First-principles data

Compound; Symmetry; System; Functional; Remark; Result
first transition state for In-N bond cleavage by HF with H₃O⁺ in the InN cluster model In(NH₂)₂(NH₃)-NHIn(NH₂)₂(NH₃) in water; -; "3 further explicit waters, etchant at 1 mol/L, its parts already together, a path on which the metal first binds the new group; at this point: In-F forms"; ωB97M-V/SMD//B3LYP-D4; -; "In-N Wiberg bond order (bond to the leaving group) 0.51; intrinsic atomic orbital charge on the central In 1.53 e; intrinsic atomic orbital charge on the leaving N -1.00 e; In-F Wiberg bond order (forming bond) 0.08"
w-aluminum nitride; -; defect pair of the N vacancy and B incorporated on the Al sublattice, charge 0, spin 1/2, about Cs symmetry, nucleus: Al with 4 N at 1.88 to 1.91 Å, 2.87 Å from the atom with the most spin, mean of 2 alike, the higher in isotropic coupling's size of 2 such; DD-PBE0 on HSE06 geometries; the isotropic part lacks core polarization; "isotropic ²⁷Al hyperfine coupling a 39.1 MHz; axial ²⁷Al hyperfine coupling b (A∥ = a + 2b) 2.08 MHz"
reaction Ru(cymene)(chd)* → Ru(chd)* + cymene* on Ru(10-15) precovered with 5.9 O per nm²; -; 1.69 nm² cell, chd: 1,3-cyclohexadiene, cymene: p-cymene; r2SCAN+rVV10//rev-vdW-DF2; "the same calculation in rev-vdW-DF2 missed its lab check on clean surfaces' barriers; the layer rearranges into a higher form than its reference, and a lower one may exist; an adsorbate's ring lies on the surface, and has nearly left its metal; an adsorbed state may be short-lived; it may split as it lands; the barrier may be far too high, as the path may not begin at the reactant's lowest pose; the search may have missed a lower arrangement of the layer; the path may rise further; only an estimate, as no saddle converged"; activation barrier from the adsorbed reactant 0.88 eV
the gas-phase ligand exchange WH3Cl2 + AlH3 → WH4Cl + AlH2Cl; -; -; ωB97X-D3(BJ); -; "reaction entropy at 298 K and 1 bar 18.1 J/(mol K); zero-point contribution to the reaction enthalpy 2.1 kJ/mol"
trigonal tantalum hemicarbide (Ta₂C); P3̄m1, no. 164; vacancy-mediated Ti diffusion, Ta sublattice, paired with V_Ta, rich limits at the elemental references or the onset of spontaneous vacancy formation, other compounds not considered; optB86b-vdW on r2SCAN geometries; "the same calculation in r2SCAN missed its lab check; diffusion in real samples may be far faster"; "activation energy of diffusion with equilibrium vacancies (Ta-rich) 8.58 eV; activation energy of diffusion with equilibrium vacancies (C-rich) 7.59 eV"
zircon-type hafnium silicate; -; defect pair of La incorporated on the Hf sublattice and B incorporated on the Si sublattice, most stable geometry for each charge state; DD-r2SCAN; not checked against measurements; "lowest principal value of the elastic dipole (positive if it expands the crystal) (charge 0) 15.2 eV; middle principal value of the elastic dipole (positive if it expands the crystal) (charge 0) 17.5 eV; highest principal value of the elastic dipole (positive if it expands the crystal) (charge 0) 25.8 eV"
amorphous In-Ga-Zn oxide (In:Ga:Zn = 3:2:1); -; "In atom (bonded to 6 O; 2.81 Å from the defect) at interstitial H (charge -1; as a hydroxyl; nearest metals Ga at 2.6 Å, In at 2.7 Å, In at 2.8 Å, In at 3.0 Å and In at 3.4 Å)"; r²SCAN; "not checked against measurements; a learned potential made the glass; it may ionize in a larger cell; metals trap two of the electrons, and in HSE06 such forms are almost never as stable as charge +1; without the cell's charged background, about 0.2 eV higher per unit of positive charge; with the core hole its sign may differ"; "initial-state In 1s binding-energy shift (relative to its element's mean in the defect-free film) -0.32 eV; initial-state In 1s binding-energy shift (relative to the same atom without the defect) 0.07 eV"
monoclinic ordered Sc₀.₁₂₅Al₀.₈₇₅N; Cm, no. 8; Ag at an interstitial site, ordered phase of the alloy; G0W0 from r2SCAN + r2SCAN relaxation energies; "a lower state may be missing; less sure for a partly filled d or f shell; a charge may not be stable; an unsure finite-size correction; the carriers may be the host's own; the host's gap may be too narrow; not converged with the cell's size; not checked against measurements"; transition level above valence band (+3/+2) 0.07 eV
hydroxylated (101) face of α-cristobalite SiO₂ with 4.9 OH nm⁻² present as single silanols; -; "band of the rock of CH3 bonded to Si (the highest in wavenumber of 3 such; 3 modes per cell) at the reacting site before the step O-SiMe3* + AlCl3 → O-AlCl2* + SiMe3Cl (earlier: SiMe3(NMe2) binds at O-H and loses NMe2 as HNMe2), lateral cell size 1.6 nm²"; rev-vdW-DF2; such values missed their lab check in r2SCAN+rVV10; harmonic wavenumber (intensity-weighted mean) 839 cm-1
HCOOH(ads) → COOH(ads) + H(ads) on Ir(111) at a CH₂CHCH₂ precoverage of 2.9 nm⁻²; -; simulation cell of 1.03 nm² in the surface plane; harmonic transition-state theory on RPBE//rev-vdW-DF2; -; log10 of the backward rate constant in s⁻¹ (300 °C, per site at unit coverages) 0.0
Ta; Im-3m; randomly placed Ga atoms on Ta sites, 3.0 per 100 lattice sites; r2SCAN on PBEsol geometries; -; "rough share of the projected density of states at the Fermi level (on Ta) 100 %; rough share of the projected density of states at the Fermi level (on Ga) 0.0 %"
4H-silicon carbide; P6₃mc, no. 186; defect pair of Al incorporated on the Si sublattice and Al incorporated on the Si sublattice, most stable geometry for each charge state; r²SCAN; "the pair may not be bound; not checked against measurements"; "lowest principal value of the elastic dipole (positive if it expands the crystal) (charge -2, Fermi level at the valence band top) 8.3 eV; middle principal value of the elastic dipole (positive if it expands the crystal) (charge -2, Fermi level at the valence band top) 8.5 eV; highest principal value of the elastic dipole (positive if it expands the crystal) (charge -2, Fermi level at the valence band top) 15.4 eV"
interstitial O near the interface of Al2O3 on cation-terminated In0.5Ga0.5As(001); -; 0.8 Å into the In0.5Ga0.5As from interface 2, the lower cation-terminated (001) face of In0.5Ga0.5As against Al2O3, bonded to 1 As + 1 In at charge 0, bonded to 1 Ga + 2 In at charge -2; r²SCAN; "one site in one model; shallow levels aren't counted"; stable charge across the gap of In0.5Ga0.5As 0.00 e
2H-WS2; P63/mmc; Mo on W's site next to a vacancy of S, 2H polytype, at the measured lattice, charge 0, atom: W with 5 S at 2.36 to 2.40 Å and 1 Mo at 3.03 Å, 2.4 Å from the defect; PBEsol ΔSCF on r2SCAN geometries; such values missed their lab check, which had only other elements; core-level W 4f binding-energy shift (relative to the perfect crystal) -0.09 eV
Ti2AlC; P63/mmc; Cd on C's site; PBEsol on r2SCAN geometries; not checked against measurements; solution energy (against bulk Cd and diamond) 7.84 eV
tetragonal (P42/nmc) HfO2 with Ho on 12.5% of the cation sites and compensating vacancies on 3.12% of the O sites; -; stress-free, one quasi-random Hf28Ho4O62 cell; PBEsol; "the same calculation in r2SCAN+rVV10 missed its lab check; the tetragonal cell is distorted, and is tetragonal only on average"; energy relative to the polar Pca21 phase -8.2 meV per formula unit
amorphous In-Ga-Zn oxide (In:Ga:Zn = 2:1:1); -; "O vacancy (charge +1; the missing O was bonded to 2 In, 1 Ga and 1 Zn; nearest metals Ga at 2.2 Å, Zn at 2.2 Å, In at 2.4 Å, In at 2.7 Å and In at 3.2 Å)"; HSE06; "not checked against measurements; a learned potential made the glass"; energy relative to the mean of the two neighbouring charge states (positive if this form is never stable) 0.73 eV
amorphous In-Ga oxide (In:Ga = 1:5); -; "O atom (bonded to 3 Ga; 3.28 Å from the defect) at an O vacancy holding one H (charge -1; as H on metal; the missing O was bonded to 3 Ga; nearest metals Ga at 1.8 Å, Ga at 1.8 Å, Ga at 2.6 Å, Ga at 3.4 Å and Ga at 3.5 Å)"; HSE06 on r2SCAN geometries; "such values missed their lab check; a learned potential made the glass; metals trap two of the electrons, and in HSE06 such forms are almost never as stable as charge +1; includes a lasting rearrangement of the glass"; quadrupole coupling C_Q of ¹⁷O 4.92 MHz
Cu on Si's site near the interface of pseudomorphic Si0.75Ge0.25 on Si(001); -; 2.0 Å into the Si₀.₇₅Ge₀.₂₅ from interface 1, site bonded to 4 Si; HISS; one site in one model; "transition level above valence band of Si0.75Ge0.25 (0/-1) 0.35 eV; transition level above valence band of Si0.75Ge0.25 (-1/-2) 0.86 eV"
pyridine adsorbed on Ge(111), with one Cl on each top Ge atom; -; 0.80 intact molecules per nm²; RPBE-D3//r2SCAN+rVV10; not checked against measurements; adsorption energy (negative if bound) -0.29 eV
(11̄02)-oriented α-phase Al₂O₃ (initially adsorbate-free) with 2 F substituted per O removed, at 1.6 O removed per nm²; -; reaction O(surface) + F2(g) → 2 F(surface) + 1/2 O2(g), lateral cell area of 1.22 nm²; RPBE//r2SCAN+rVV10; "not checked against measurements; a rebuilt layer, which a real surface needn't reach"; mean reaction energy (from zero up to this coverage) -4.88 eV
the reaction CH3NCH* → CH3N* + CH* on Al-terminated D023-ZrAl3(110); -; -; r2SCAN+rVV10//rev-vdW-DF2; not checked against measurements; reaction energy (each species adsorbed separately) -0.85 eV
decomposition of SiH₃CH₃* to CH₃* + SiH₃* on t-MoSi₂(112) with Si termination and a precoverage of 16.9 Si/nm²; -; simulation cell of 1.24 nm² in the surface plane; rev-vdW-DF2; "this method missed its lab check on clean surfaces' barriers; the layer has a lower arrangement that the search missed; the surface itself rearranges; counts from the reactant's rearranged layer; the top may be too high, as its layer is in a higher form than the reactant's; the clean surface was searched harder than the layer"; energy of the transition state less that on the clean surface, both relative to the gas 0.16 eV
In-Ga-Zn oxide (amorphous, 3:1:2 metal atomic ratio); -; "In atom (bonded to 6 O; 3.92 Å from the defect) (the lower in shift of 2 such) at interstitial H (charge -1; as H on metal; nearest metals Zn at 1.7 Å, In at 1.9 Å, In at 2.2 Å, In at 2.8 Å and In at 3.2 Å)"; r²SCAN; "not checked against measurements; a learned potential made the glass; usually not the lowest form at this charge; without the cell's charged background, about 0.2 eV higher per unit of positive charge; with the core hole its sign may differ"; "initial-state In 1s binding-energy shift (relative to its element's mean in the defect-free film) -0.16 eV; initial-state In 1s binding-energy shift (relative to the same atom without the defect) 0.05 eV"
beta-gallium oxide; C2/m, no. 12; Se incorporated on the O sublattice, charge +1, spin 1/2, on the O site with 3 Ga at a mean 1.91 Å, about C1 symmetry, nucleus: O with 3 Ga at 1.85 to 1.93 Å, 3.26 Å from the atom with the most spin; HSE06; this charge is never the stable one; "principal ¹⁷O hyperfine value (smallest in size) -10.6 MHz; principal ¹⁷O hyperfine value (middle in size) -10.9 MHz; principal ¹⁷O hyperfine value (largest in size) -26.8 MHz; core-polarization part of the isotropic ¹⁷O hyperfine coupling 4.12 MHz"
hexagonal lanthanum oxide; P3̄m1, no. 164; defect pair of the O vacancy and Sr incorporated on the La sublattice, charge +1, on the O site with 4 La at 2.37 to 2.45 Å, atom: O with 6 La at 2.51 to 2.83 Å, 5.0 Å from the defect; PBEsol ΔSCF on r2SCAN geometries; such values missed their lab check; "core-level O 1s binding-energy shift (relative to the same site in the perfect crystal) 0.24 eV; core-level O 1s binding-energy shift (relative to the mean over O's sites in the perfect crystal) -0.01 eV"
a shorted capacitor of wurtzite Al0.67Sc0.33N (0001) between Mo(110) electrodes; -; 8 cation planes thick, ordered alloy with zigzag chains of the rarer cation, bcc Mo strained to fit the film, abrupt single-domain model, with Nb in place of the metal of the electrode's first plane at its top interface, polarized away from the top interface; TASK on r2SCAN+rVV10 geometries; not checked against measurements; shift of the top interface's electron barrier from the unmodified interface's -0.44 eV
amorphous Al2O3 on amorphous InGaZnO4; -; "O atom (bonded to 1 H at 1.00 Å and 3 Ga at 1.95 to 2.12 Å; bonded to the added H; 4.1 Å into the amorphous InGaZnO4 from the interface) at N on O's site with added H (charge +6; 3.7 Å into the amorphous InGaZnO4 from the interface) in a stack"; HSE06 ΔSCF; "atoms' shifts narrowly missed their lab check; one small model of the interface; includes a wider rearrangement of the stack; an unsure alignment; atoms move off their sites"; core-level O 1s binding-energy shift (relative to the same atom without the defect) 3.03 eV
the reaction vtms* → Si(CH3)2(CHCH2)* + CH3* on Al/Cu-terminated η2-CuAl(001) (axes b < c < a); -; vtms: vinyltrimethylsilane, SiC5H12; rev-vdW-DF2; -; "Si-C distance in the transition state (breaking bond) 2.61 Å; magnitude of the transition state's imaginary frequency (rigid slab) 270 cm-1; net Bader charge on the adsorbate in the transition state -1.47 e; zero-point correction to the forward barrier -0.05 eV"
the gas-phase protolysis TaH3Cl2 + H2 → TaH4Cl + HCl; -; -; ωB97X-D3(BJ); -; "reaction entropy at 298 K and 1 bar 30.2 J/(mol K); zero-point contribution to the reaction enthalpy -0.6 kJ/mol"
O interstitial near the Si(001) interface with SiO₂; -; 1.3 Å into the Si from interface 1, bonded to 2 Si at charge 0; HSE06; one site in one model; "net spin moment (charge state 0) 0.00 μB; length of the O atom's shortest bond, to Si (charge state 0) 1.612 Å; intrinsic atomic orbital (IAO) charge of the O atom (charge state 0) -0.90 e"
aqueous conversion of [TaO(C6H5O7)(OH)2]²⁻ (distorted octahedral, singlet, ligand bound by 1 alcohol O and 2 carboxyl O, protonated at carboxyl O) to [Ta(C6H4O7)(OH)3(H2O)]²⁻ (pentagonal bipyramidal, singlet, ligand bound by 1 alcohol O and 2 carboxyl O); -; "balanced by liquid water; ligand, in any protonation state: citrate"; LC-ωPBE-D3(BJ)/SMD//B3LYP-D4 with no outer waters; not checked against measurements; standard Gibbs energy change at 25 °C 34.9 kJ/mol